r²SCAN+rVV10 predicts that the (100) surface plane of CoGe2 (cobalt digermanide) (C2/m, monoclinic) (film thickness 14.4 Å) has a work function of 4.72 eV.